[r2SCAN+SOC] Y2AuZn5 [P21/m], neutral Y-on-Au antisite, 32-atom cell: density of states within about 0.4 eV of the Fermi level = 0.518 states/eV per atom
[DFT-r2SCAN] Eu2Ir3Pt [R-3m, rhombohedral]: density of states within about 0.4 eV of the Fermi level = 2.215 states/eV per atom, spin polarisation near the Fermi level = 80.44 %, largest spin moment on one atom = 6.421 μB, energy of mixing from EuPt2 and EuIr2 in the Fd-3m structure = 3.731 meV/atom
[DFT-r2SCAN] NbV3B4 [Cm, monoclinic]: density of states within about 0.4 eV of the Fermi level = 0.307 states/eV per atom, energy of mixing from NbB and VB in the Cmcm structure = 51.79 meV/atom
[DFT-HSE06] MgCuSnS4 [Imma, orthorhombic], Sb at the Mg position, substituted fraction x = 1/4: density of states within about 0.4 eV of the Fermi level = 0.336 states/eV per atom